## the gas-phase ligand exchange SiCl4 + AlH(CH3)2 → SiHCl3 + Al(CH3)2Cl
ωB97X-D3(BJ) results
relative entropy ΔS of the singlet TS in step 2 of 2 at 298 K and 1 bar (separated reactants as zero): -166.4 J/(mol K)
ΔZPVE (TS minus isolated reactants, singlet PES, step 2 of 2): 11.1 kJ mol⁻¹

## amorphous InGaZnO4 generated with a cooling rate of 270 K/ps, O atom (bonded to 2 In and 1 Ga at 1.89 to 2.19 Å), defect-free, melt-quenched sample 4
r2SCAN results
remark: such values missed their lab check; a learned potential made the glass
¹⁷O quadrupolar coupling constant C_Q: 4.86 MHz
electric-field-gradient (EFG) asymmetry η: 0.72

## surface reaction MoO2Br2_ads → MoOBr2_ads + O_ads on Mo(110) with 3.6 × 10¹⁴ cm⁻² of preadsorbed Br, cell cross-section 1.12 nm^2
harmonic transition-state theory on r²SCAN+rVV10//rev-vdW-DF2 results
remark: the same calculation in rev-vdW-DF2 missed its lab check on clean surfaces' barriers; the layer rearranges into a higher form than its reference, and a lower one may exist; it may split as it lands; may be too fast, as any rise to the separated fragments isn't counted
log10(kf/s⁻¹) at 200 °C: 4.3
log10(kf/s⁻¹) at 300 °C: 5.8
log10(kf/s⁻¹) at 400 °C: 6.9

## non-crystalline HfO2, reaction Hf-O + H2 → Hf-H + H-O of one molecule with one Hf-O bond, lowest among the bonds of this kind examined
r²SCAN on r²SCAN+rVV10 geometries results
remark: the same calculation in r2SCAN+rVV10 missed its lab check on reaction energies; a learned potential made the glass; the search is unsure in glasses with a metal; the attacked bond doesn't fully break
energy change on reaction, starting from the free gas and the gas-free glass (negative when favoured): 0.29 eV

## the gas-phase dissociative electron attachment e⁻ + BH3(CO) → BH2(CO)⁻ + H
CCSD(T)//ωB97X-D3(BJ) results
remark: not checked against measurements
minimum energy thermochemically required for the reaction at 0 K: 2.15 eV

## Si(111), with one H on each top Si atom, after replacing 2.6 H per nm² by Cl, removal of one surface atom as SiCl2(g), 1.15 nm² cell
rev-vdW-DF2//r²SCAN+rVV10 results
remark: not checked against measurements; an upper bound
E_removal (easiest site found, any ligands from the surface): 6.15 eV

## HCHO* dissociation to HCO* and H* on NiSi(010) with mixed Ni/Si termination (indexed with b < a < c)
rev-vdW-DF2 results
remark: not checked against measurements
ΔE_rxn (species adsorbed separately): 0.31 eV

## SiHCl3(ads) → SiCl3(ads) + H(ads) on MoSi2(112) (tetragonal, Si termination, F precoverage 16.9 nm⁻²), cell cross-section 1.24 nm^2
RPBE//rev-vdW-DF2 results
remark: not checked against measurements; the surface itself rearranges; the layer rearranges into a higher form than its reference, and a lower one may exist; may include a further rebuilding of the surface
ΔE_rxn (species adsorbed separately): 1.76 eV

## wurtzite GaN [P63mc], Sc on Ga's site next to a vacancy of N, net spin 1 μB at charge +2 and 0 μB at charge +1
DD-r²SCAN results
remark: such values missed their lab check
lattice relaxation energy in charge state +2, starting from the relaxed structure of charge state +1: 0.80 eV
Huang–Rhys factor S for relaxation in charge state +2 from the geometry of charge state +1: 33
effective vibrational energy ħΩ of the charge +2 state along the +2/+1 configuration coordinate: 21 meV
lattice relaxation energy in charge state +1, starting from the relaxed structure of charge state +2: 0.91 eV
Huang–Rhys factor S for relaxation in charge state +1 from the geometry of charge state +2: 34
effective vibrational energy ħΩ of the charge +1 state along the +2/+1 configuration coordinate: 24 meV

## gas-phase dissociative electron attachment e⁻ + SiF2(NHMe) → SiF2 + NHMe⁻
CCSD(T)//ωB97X-D3(BJ) results
remark: not checked against measurements
minimum energy thermochemically required for the reaction at 0 K: 1.84 eV

## isolated neutral F–As diatomic system, most stable electronic state found within the spin-unrestricted approach
scalar-relativistic r²SCAN results
net number of unpaired electrons at 0.15 Å: 0.00
net number of unpaired electrons at 0.2 Å: 0.00
net number of unpaired electrons at 0.25 Å: 2
net number of unpaired electrons at 0.3 Å: 2
net number of unpaired electrons at 0.35 Å: 2
net number of unpaired electrons at 0.4 Å: 2

## a-Ga-Zn-O (cation ratio Ga:Zn = 1:1), Zn atom (neighbours O at 2.02, 2.02, 2.08, 2.10 and 2.12 Å; nearest metal Ga at 2.90 Å; 4.94 Å from the defect) at an O vacancy (charge +1; the missing O was bonded to 2 Ga and 1 Zn; nearest metals Ga at 1.6 Å, Ga at 1.8 Å, Zn at 2.5 Å, Ga at 3.0 Å and Zn at 3.3 Å)
LAK on r²SCAN geometries results
remark: a learned potential made the glass; this form is never the stable one in HSE06
Ns↑ − Ns↓ in the atom's PAW sphere: 0.002 electrons
p-orbital spin population in the atom's PAW sphere: 0.002 electrons
d-orbital spin population in the atom's PAW sphere: 0.003 electrons

## the gas-phase dissociation ZnCl(NEtMe) → Zn(NEtMe) + Cl
ωB97M-V//ωB97X-D3(BJ) results
remark: not checked against measurements
ΔE_diss(0 K): 4.66 eV

## the gas-phase dissociative electron attachment e⁻ + OsBr3 → OsBr2⁻ + Br
r²SCAN-D4//ωB97X-D3(BJ) results
remark: not checked against measurements
minimum energy thermochemically required for the reaction at 0 K: 0.19 eV

## bare W(110) versus amorphous Si3N4 with 4.3 NH2 and 4.3 NH per nm², initial uptake of MoCl5 with no inhibitor, precursor supplied at 10 Pa
transition-state theory on r²SCAN+rVV10 (no better than guessing on published processes) results
remark: this method missed its lab check on sticking probabilities; first steps on ideal surfaces, not a film's selectivity; one patch of a glass that a learned potential made; the slab has a lower form; this approach missed its lab check on selectivity; uptake on Si3N4 may be too high; uptake on W(110) may be too high
lg of the substrate-to-substrate uptake rate ratio, W(110) divided by Si3N4, T = 250 °C: 0.0
lg of the substrate-to-substrate uptake rate ratio, W(110) divided by Si3N4, T = 400 °C: 0.1
lg of the substrate-to-substrate uptake rate ratio, W(110) divided by Si3N4, T = 550 °C: 0.5

## solid Ga(py)Br3, molecular crystal in the P21/c structure, primitive cell of 4 formula units
r²SCAN+rVV10//rev-vdW-DF2 results
remark: the same calculation in rev-vdW-DF2 missed its lab check on differences between like compounds
E_sub (no ZPE or thermal corrections): 116.7 kJ mol⁻¹
sublimation enthalpy at 298 K, estimated as the static lattice energy magnitude minus 2RT: 111.8 kJ mol⁻¹